DFT results

- CuGeO2 (space group Cmc21), -2% biaxial strain in the (001) plane: PBE+D3 electronic DOS in a window of about ±0.2 eV centered on the Fermi energy 0.322 states/eV per atom
- silver fluoride (space group I4/mmm), at the lattice parameters of HgF: rev-vdW-DF2 electronic DOS in a window of about ±0.2 eV centered on the Fermi energy 0.774 states/eV per atom, avg. Fermi velocity vF 1.136 10⁵ m/s
- NiPb2N2 (space group I4/mmm), 12 GPa: LDA electronic DOS in a window of about ±0.2 eV centered on the Fermi energy 0.790 states/eV per atom
- CoRuMoNb (space group Pmmm), +1% (100) biaxial strain, out-of-plane dimension fixed: PBE electronic DOS in a window of about ±0.2 eV centered on the Fermi energy 1.081 states/eV per atom, avg. Fermi velocity vF 4.412 10⁵ m/s
- Zn4Te3O (space group P-43m): revPBE (remark: doubtful) electronic DOS in a window of about ±0.2 eV centered on the Fermi energy 0.109 states/eV per atom
- PbGe3 (space group R3m), at the lattice parameters of SnGe3: PBEsol electronic DOS in a window of about ±0.2 eV centered on the Fermi energy 0.126 states/eV per atom
- Al4NiRhRu2 (space group R-3m), uniaxial strain ∥ [0001]: -2%: PBEsol electronic DOS in a window of about ±0.2 eV centered on the Fermi energy 0.191 states/eV per atom
- ZrTiGe2 (space group Amm2): LDA electronic DOS in a window of about ±0.2 eV centered on the Fermi energy 0.421 states/eV per atom, avg. Fermi velocity vF 3.586 10⁵ m/s
- ordered Ta0.5Nb0.5C (space group R-3m), uniaxial strain ∥ [11-20]: +2%: PBEsol electronic DOS in a window of about ±0.2 eV centered on the Fermi energy 0.344 states/eV per atom, avg. Fermi velocity vF 7.439 10⁵ m/s, strain energy 6.757 meV/atom, uniaxial stress (+ tensile, − compressive) 9.850 GPa
- CoZrP2 (space group P4/nmm), +1% uniaxial strain along [001]: revPBE electronic DOS in a window of about ±0.2 eV centered on the Fermi energy 0.617 states/eV per atom
- NbZrBa2O6 (space group P4/mmm): PBEsol electronic DOS in a window of about ±0.2 eV centered on the Fermi energy 0.215 states/eV per atom
- Na2H2NI (space group Pm): PBE electronic DOS in a window of about ±0.2 eV centered on the Fermi energy 0.121 states/eV per atom